We ran r2SCAN+rVV10 on rev-vdW-DF2 geometries on an ordered monolayer of the carboxylic acid C5H10O2 (R-COOH → RCOO* + ½ H2, R = butyl) on pristine Ti(0001) (packing density 3.85 molecules/nm², 2 per supercell) (remark: not checked against measurements; r2SCAN+rVV10's magnetism here may be an artefact; a carboxylate has bent over, and binds through its carbon too; without spin, though the layer may be magnetic) and found that its reaction energy per molecule (from the uncoated surface and the gas, negative if favourable) is -5.65 eV. We ran BEEF-vdW on rev-vdW-DF2 geometries on an ordered monolayer of the sulfonic acid C10H5F17O3S (R-SO3H → RSO3* + ½ H2, R = 1H,1H,2H,2H-perfluorodecyl) on pristine Ta(110) (packing density 3.72 molecules/nm², 2 per supercell) (remark: not checked against measurements) and found that its reaction energy per molecule (from the uncoated surface and the gas, negative if favourable) is -3.06 eV and its work function of the uncoated surface is 5.01 eV.